Simulation summary

| Compound | Space group | System | Method | Result |
|---|---|---|---|---|
| Ta8Ru | I4/mmm | (100) surface, 9.7 Å film | r²SCAN | specific surface energy 3.09 J/m2 |
| Ti7Al6 | R-3m | neutral Al vacancy, 52-atom cell | r²SCAN | DOS near E_F (about ±0.4 eV) 0.801 states/eV per atom |
| La2OSeF2 | R-3m | Bi on the Se site, 16.7% Bi | HSE06 | computed width of the largest electronic gap close to E_F 1.509 eV; computed energy gap between occupied and unoccupied states 0.000 eV; net spin magnetic moment per cell 1 μ_B; maximum site-projected spin moment 0.351 μ_B |
| SnSTe | Imma | (110) surface plane, 5.5 Å film | PET-OMat-S (machine-learned potential) | specific surface energy 0.16 J/m2 |
| Sn4Si4C3Ge5 | P1 | Sb on the Si site (site 1 of 4), 1 in 8 | PET-MAD-S 1.6 (machine-learned potential) | substitution energy 0.41 eV |
| Ga2ZnMgSr | I-4m2 | - | r²SCAN | formation energy from the elements -0.40 eV per atom |
| Os2KCsF12 | R-3m | - | GGA-PBEsol | formation energy from the elements -2.17 eV per atom |
| NiRhLaP2 | P4/nmm | (100) surface plane, 12.2 Å film | GGA-PBEsol | electron work function 3.95 eV |